Task: estimate the HISS result for Ti2W (space group I4/mmm) (-3% biaxial strain in the (001) plane).
Answer: density of states within about 0.2 eV of the Fermi level 1.051 states/eV per atom, mean Fermi velocity 3.210 10⁵ m/s, energy relative to the unstrained cell 16.42 meV/atom and mean in-plane stress, positive in tension -5.739 GPa

Task: estimate the HSE06 result for Mg6CuZn (space group I4/mmm).
Answer: density of states within about 0.2 eV of the Fermi level 0.281 states/eV per atom

Q: What does AM05 give for MnCd3O4 (space group Pmmm) (fixed MgCd3O4 cell)?
A: The density of states within about 0.2 eV of the Fermi level is 0.145 states/eV per atom, the spin polarisation near the Fermi level is 85.46 % and the largest spin moment on one atom is 4.359 μB.

Task: estimate the HSE06 result for RhCuAg4 (space group Pmmm).
Answer: density of states within about 0.2 eV of the Fermi level 0.275 states/eV per atom, spin polarisation near the Fermi level -22.24 %, shear modulus (Hill average) 32.21 GPa, Young's modulus (Hill average) 87.80 GPa, largest spin moment on one atom 1.026 μB and Poisson's ratio (Hill average) 0.363

Task: estimate the mBEEF result for LaSc2NC2 (space group P-3m1) (fixed LaSc2NO2 cell).
Answer: density of states within about 0.2 eV of the Fermi level 0.947 states/eV per atom

Task: estimate the r2SCAN result for Pd7Pb (space group I4/mmm).
Answer: density of states within about 0.2 eV of the Fermi level 1.171 states/eV per atom

Q: What does PBEsol give for VMn2 (space group C2/m) (fixed VMo2 cell) (remark: doubtful)?
A: The density of states within about 0.2 eV of the Fermi level is 1.050 states/eV per atom, the spin polarisation near the Fermi level is -25.80 % and the largest spin moment on one atom is 2.781 μB.

Q: What does HSE06 give for Heusler TaCo2Ga (ε_biax = -1.2% in the (001) plane)?
A: The density of states within about 0.2 eV of the Fermi level is 0.178 states/eV per atom, the spin polarisation near the Fermi level is 43.73 %, the largest spin moment on one atom is 1.340 μB, the energy relative to the unstrained cell is 3.337 meV/atom and the mean in-plane stress, positive in tension is -3.502 GPa.